Computed values

r²SCAN+rVV10 run on Q³ α-cristobalite SiO2(101) surface (4.9 SiOH nm⁻²), band of the O-H stretch of hydrogen-bonded OH2 bonded to Mg (one mode per cell) at the reacting site before the step Mg-O-H* + Hf(NMe2)4 → Mg-O-Hf(NMe2)3* + HNMe2 (earlier: MgCp2 binds at O-H and loses Cp as CpH, then H2O replaces the grafted group's Cp with OH, releasing CpH), in-plane cell area of 1.6 nm² (remark: not checked against measurements; other bonds also changed, which the equation doesn't show) finished: IR intensity per cell from the dynamic dipole normal to the surface = 200 km/mol